Calculated properties

With DFT (r2SCAN), we obtain for the (001) surface of ThNi2B2C in I4/mmm (ending in ThC over B) an electron work function of 3.0 eV.
With DFT (r2SCAN), we obtain for the rhombohedral Ca2Pd3Al(0001) surface in R-3m, No. 166 (Ca-terminated, with 3 Pd beneath) an electron work function of 2.3 eV.
Calculations on the tetragonal La2CuAl7(001) surface in P4mm, No. 99 (terminated by a half-occupied layer of La, with Al, 2 Al and Al beneath) with DFT (r2SCAN) yield an electron work function of 2.9 eV.
With r²SCAN+rVV10, we obtain for the hexagonal ordered Ba0.5Sr0.5As(11-20) surface in P-62m, No. 189 (terminated by a half-occupied layer of Sr, with 2 Sr beneath) an electron work function of 2.3 eV.
With DFT (r2SCAN), we obtain for the (0001) surface of TaMn2 in P63/mmc (ending in Ta over Mn) an electron work function of 4.4 eV.
Calculations on the orthorhombic YNiSi(001) surface in Pnma, No. 62 (Y-terminated, with NiSi beneath) with DFT (r2SCAN) yield an electron work function of 2.8 eV.
With DFT (r2SCAN), we obtain for the tetragonal AgCu2MnSe4(101) surface in I-42m, No. 121 (Se-terminated, with Cu beneath) an electron work function of 5.8 eV.
With DFT (r2SCAN), we obtain for the monoclinic Y4C7(010) surface in P2_1/c, No. 14 (C-terminated, with Y beneath) an electron work function of 4.6 eV.
Calculations on the triclinic Ta3S5(100) surface in P1, No. 1 (Ta-terminated, with S, S, TaS, S and TaS beneath) with DFT (r2SCAN) yield an electron work function of 4.6 eV.
Calculations on the monoclinic AuTe2F(20-1) surface in Cm, No. 8 (F-terminated, with Te beneath) with r²SCAN+rVV10 yield an electron work function of 6.7 eV.
Calculations on the tetragonal Ba3ZrRuO7(001) surface in I4mm, No. 107 (O-terminated, with Ba and RuO2 beneath) with DFT (r2SCAN) yield an electron work function of 1.6 eV.
Calculations on the tetragonal Pt5SnP(100) surface in P4/mmm, No. 123 (Pt2Sn-terminated, with Pt3P beneath) with DFT (r2SCAN) yield an electron work function of 4.5 eV.